## CdMg₂S₂Se [R3m]
r2SCAN meta-GGA results
minimum optical phonon frequency ω_min at the Γ point (imaginary modes negative): 46.49 cm⁻¹

## C₄H₆Cl₁₀Ge₄ [P1̄]
r²SCAN+D3(BJ) results
remark: doubtful
conduction-band effective mass: 1.79 m₀

## Ba₃C₃N₃Rh [P6₃/m], at p = 2 GPa
CHGNet 0.3.0 (machine-learned potential) results
mean atomic volume: 20.2 Å^3/atom

## AgBaBiSr [F4̄3m], (111) plane strained biaxially by -2%
r2SCAN meta-GGA results
remark: doubtful: the gap is so narrow that the bands may be crossed or inverted
calculated electronic band gap: 0.06 eV

## vanadium(III) chloride (VCl₃), sheet
r²SCAN+rVV10 results
VBM depth below vacuum: 6.64 eV

## NaTlO [Pmmn]
DFT (PBEsol) results
harmonic average of the effective mass of holes over crystal directions: 0.714 m₀
modulus of rigidity (Hill average): 13.20 GPa
Young's modulus (Voigt–Reuss–Hill average): 34.12 GPa
VRH Poisson's ratio: 0.292
longitudinal wave speed cL in a polycrystal: 2.549 km s⁻¹

## Cu₂O₆Sn₃Zn [P4mm]
HSE06 hybrid DFT results
calculated electronic band gap: 0.00 eV

## CdHg₂La [Fm3̄m]
r2SCAN meta-GGA results
mean atomic volume: 25.2 Å^3/atom

## CuAg7 [I4/mmm]
DFT (PBEsol) results
remark: doubtful
DOS near EF (about ±0.4 eV): 0.293 states/eV per atom

## Nb8Re [I4/mmm], at 16 GPa
r2SCAN meta-GGA results
dilatation ΔV/V: -7.030 %

## Cr₂Mo₃Nb₃ [Immm], lattice fixed to that of Nb₃W₂Mo₃
HSE06 hybrid DFT results
DOS near EF (about ±0.2 eV): 0.452 states/eV per atom

## Zr8OsRu [P-1], +1.6% uniaxial strain along [001]
r2SCAN meta-GGA results
DOS near EF (about ±0.2 eV): 1.080 states/eV per atom
strain energy per atom: 2.888 meV/atom
applied uniaxial stress (σ > 0 for tension): 2.482 GPa

## CuBSSe [Cc]
HSE06 hybrid DFT results
conduction-band effective mass: 0.39 m₀

## Mo2Al3 [I4/mmm], +1.2% biaxial strain in the (001) plane
DFT (PBEsol) results
DOS near EF (about ±0.2 eV): 0.517 states/eV per atom
strain energy per atom: 3.307 meV/atom
direction-averaged in-plane stress σip (positive for tension): 2.722 GPa

## Pt₆SnTa [P4/mmm], (001) plane strained biaxially by -1.5%
DFT-LDA results
DOS near EF (about ±0.2 eV): 0.578 states/eV per atom

## Au₆InSr₂ [Fm3̄m], at p = 2 GPa
r2SCAN meta-GGA results
length of lattice vector a: 9.433 angstrom
density ρ: 11.65 g/cm^3
average nearest-neighbor distance: 2.837 angstrom
minimum distance from Au to its nearest neighbors: 2.691 angstrom
maximum first-shell bond length around gold: 2.865 angstrom
dilatation ΔV/V: -2.575 %

## I₄InO₁₂Rb [C2], (001) in-plane biaxial strain of +1%, no out-of-plane cell relaxation
AM05 results
calculated electronic band gap: 2.95 eV

## LiNbRuSi [F4̄3m]
r²SCANh results
calculated direct gap Eg,dir: 2.101 eV

## N₃Sr₃Ta [Cmcm]
DFT (PBEsol) results
remark: doubtful
harmonic average of the effective mass of holes over crystal directions: 1.319 m₀

## ordered Hf₀.₈Zr₀.₂S₂ [C2/m], sheared by +1.5% between the [010] and [001] axes
DFT-LDA results
calculated electronic band gap: 0.81 eV

## ordered Si₀.₅Ge₀.₅ [Pnnm]
DFT (PBEsol) results
K0: 82 GPa

## InGaO3 [P61], -2% uniaxial strain along [0001]
DFT (PBEsol) results
strain energy per atom: 1.554 meV/atom
applied uniaxial stress (σ > 0 for tension): -1.435 GPa

## Co₆Nb₄Ta₃ [R3̄m], (0001) plane strained biaxially by -1.5%
MACE-MPA-0 (machine-learned potential) results
strain energy per atom: 7.969 meV/atom
direction-averaged in-plane stress σip (positive for tension): -5.965 GPa

## Fr3CuAg2Bi2 [C2/m]
r2SCAN meta-GGA results
E_form: -0.24 eV per atom